| Crystal | System | Theory | Remark | Result |
|---|---|---|---|---|
| rearranged form of bare C54-TiSi<sub>2</sub>(001), after adsorbing 0.6 I per nm² | reaction HI(g) → I(surface) + 1/2 H2(g), surface unit cell of 1.57 nm² | r²SCAN+rVV10 | not checked against measurements | cumulative average reaction energy up to this coverage, starting from zero -2.04 eV |
| Ge(100)-(2×1):Cl (one Cl per dimer atom) with 18.8 O per nm² adsorbed | reaction H2O(g) → O(surface) + H2(g), surface unit cell of 1.28 nm² | RPBE//r²SCAN+rVV10 | r2SCAN+rVV10 missed its lab check on metals; a rebuilt layer, which a real surface needn't reach | cumulative average reaction energy up to this coverage, starting from zero 0.32 eV |
| chlorine-modified α-Al<sub>2</sub>O<sub>3</sub>(1-102) (1.6 O/nm² of the bare surface replaced, each by 2 Cl) | reaction O(surface) + Cl2(g) → 2 Cl(surface) + 1/2 O2(g), surface unit cell of 1.22 nm² | HSE06//r²SCAN+rVV10 | not checked against measurements; a rebuilt layer, which a real surface needn't reach | cumulative average reaction energy up to this coverage, starting from zero -0.46 eV |
| initially bare Ru(0001), after adsorbing 5.3 I per nm² | reaction I(g) → I(surface), 0.76 nm² cell | rev-vdW-DF2//r²SCAN+rVV10 | r2SCAN+rVV10 missed its lab check | cumulative average reaction energy up to this coverage, starting from zero -3.63 eV |
| β-Si<sub>3</sub>N<sub>4</sub>(0001) with 6.0 OH and 6.0 NH per nm², after replacing 0.7 OH per nm² by Br | reaction OH(surface) + 1/2 Br2(g) → Br(surface) + 1/2 O2(g) + 1/2 H2(g), surface unit cell of 1.50 nm² | rev-vdW-DF2//r²SCAN+rVV10 | not checked against measurements; the starting surface has a lower form | cumulative average reaction energy up to this coverage, starting from zero 2.35 eV |
| Ag(111) + 13.9 O/nm² (adsorbed on the bare surface) | reaction H2O(g) → O(surface) + H2(g), surface unit cell of 0.86 nm² | rev-vdW-DF2//r²SCAN+rVV10 | r2SCAN+rVV10 missed its lab check; a rebuilt layer, which a real surface needn't reach | cumulative average reaction energy up to this coverage, starting from zero 2.01 eV |
| Pd(111) + 1.3 Cl/nm² (adsorbed on the bare surface) | reaction 1/2 Cl2(g) → Cl(surface), surface unit cell of 0.79 nm² | rev-vdW-DF2//r²SCAN+rVV10 | r2SCAN+rVV10 missed its lab check; its electronic state is in doubt; r2SCAN+rVV10's magnetism here may be an artefact | cumulative average reaction energy up to this coverage, starting from zero -1.85 eV |
| Si(111), with one H on each top Si atom, after adsorbing 10.4 H per nm² | reaction 1/2 H2(g) → H(surface), 1.15 nm² cell | HSE06//r²SCAN+rVV10 | r2SCAN+rVV10 missed its lab check on metals; a rebuilt layer, which a real surface needn't reach | mean energy of reaction for raising the coverage from 6.9 per nm² to this value -0.05 eV |
| initially clean InP(110) after adsorption of 8.2 O atoms per nm² | reaction 1/2 O2(g) → O(surface), surface unit cell of 1.47 nm² | RPBE//r²SCAN+rVV10 | r2SCAN+rVV10 missed its lab check on metals; a rebuilt layer, which a real surface needn't reach | cumulative average reaction energy up to this coverage, starting from zero -2.65 eV; mean energy of reaction for raising the coverage from 4.1 per nm² to this value -2.72 eV |
| slab of GaN(0001) passivated with NH<sub>2</sub> on ¾ of its uppermost Ga atoms and NH<sub>3</sub> on the remaining ¼, after one-for-one replacement of NH<sub>2</sub> by Cl to a coverage of 8.6 Cl/nm² | reaction NH2(surface) + HCl(g) → Cl(surface) + NH3(g), surface unit cell of 1.05 nm² | RPBE//r²SCAN+rVV10 | not checked against measurements; the polar slab has an unscreened field | cumulative average reaction energy up to this coverage, starting from zero -0.76 eV; mean energy of reaction for raising the coverage from 5.7 per nm² to this value -0.44 eV |
| 4H-SiC(000-1) slab whose top C atoms each carry one H, after adsorbing 6.1 H per nm² | reaction 1/2 H2(g) → H(surface), surface unit cell of 0.98 nm² | r²SCAN+rVV10 | this method missed its lab check on metals; a rebuilt layer, which a real surface needn't reach; on the hexagonally stacked one of this polytype's two terraces | cumulative average reaction energy up to this coverage, starting from zero 0.08 eV; mean energy of reaction for raising the coverage from 4.1 per nm² to this value -0.44 eV |
| initially bare GaAs(110), after adsorbing 13.3 H per nm² | reaction 1/2 H2(g) → H(surface), 1.35 nm² cell | rev-vdW-DF2//r²SCAN+rVV10 | r2SCAN+rVV10 missed its lab check on metals; a rebuilt layer, which a real surface needn't reach | cumulative average reaction energy up to this coverage, starting from zero 0.07 eV; mean energy of reaction for raising the coverage from 11.8 per nm² to this value 0.32 eV |